DFT results

W on the Ta site (W_Ta) (next to 6 Al and 6 Ta) in Ta2Al (I4_1/amd) (1 of 16 replaced) was studied in r2SCAN+SOC (remark: doubtful: it includes the strain energy of another functional's geometry), where its ΔE_sub equals 0.68 eV.
Within PBEsol, the (010) surface of Zn5SSe2Te2 (Cm) (4.1 Å film) is found to have a specific surface energy of 0.30 J/m².
Ta substituting for Ag in Ti2Ag (I4/mmm) (1 in 9) was studied in r²SCAN, where its N(E) within ~0.4 eV of EF equals 0.750 states/eV per atom.
A neutral Sc vacancy in ScPd2Ni (P4/mmm) (32-atom cell, from the pure elements) was studied in HSE06 (remark: doubtful: it includes the strain energy of another functional's geometry), where its formation energy E_f equals 1.43 eV.
Pt on the Ta site (Pt_Ta) in TaAs (I4_1md) (1 of 18 replaced) was studied in optPBE-vdW, where its ΔE_sub equals 2.36 eV.
Br on the Se site (Br_Se) in AgAlGeSe4 (I-4) (1 of 20 replaced) was studied in r²SCAN, where its net spin magnetic moment per cell equals 1 μB and its largest local spin magnetic moment μ_spin equals 0.231 μB.
Within PBEsol, a neutral vacancy on the Nb sublattice (V_Nb) in Hf2NbAl (P4/mmm) (32-atom supercell, referenced to the pure elements) is found to have a formation energy E_f of 1.18 eV.
Within HSE06+D3(BJ), a neutral S vacancy (site 3 of 6) in HfNbPtS6 (P3m1) (36-atom cell) is found to have a N(E) within ~0.4 eV of EF of 0.087 states/eV per atom.
Within HSE06, a (100) thin film of Au2Cu8Si (ca. 13 Å thick, in the ordered crystal's own setting) is found to have a workfunction of 4.51 eV.
Pb on the Ag site (Pb_Ag) in Co2NiAg (I4/mmm) (1 of 9 replaced) was studied in vdW-DF-C09 (remark: doubtful), where its net spin magnetic moment per cell equals 34.71 μB.
Within r2SCAN+SOC, AuCu2Sn3 (R-3c) is found to have a N(E) within ~0.4 eV of EF of 0.322 states/eV per atom.
Within PET-OMAD-S (machine-learned potential), a Ga2Al2P3As(11-20) slab (P3m1) (7.8 Å thick film) is found to have a specific surface energy of 0.79 J/m².